DFT results

r2SCAN gives Ir3PaRb2O12 (R-3m) a volume of 15.6 Å³/atom.

r2SCAN gives AlNi3MnLa (P-6m2) a volume of 15.6 Å³/atom.

r2SCAN gives CrHf10Sb5 (I422) a volume of 21.1 Å³/atom.

r2SCAN predicts that Ga5InMg4 (P4/mmm) has a volume of 19.2 Å³/atom.